Simulation summary

CuAu-ordered Ga0.5Al0.5As (No. 115), Ru interstitial (Ru_i), an ordered alloy / DD-RSH-CAM / closest ruthenium–aluminum distance, charge state +2: 2.60 Å / closest ruthenium–aluminum distance, charge state +1: 2.57 Å / closest ruthenium–aluminum distance, charge state 0: 2.53 Å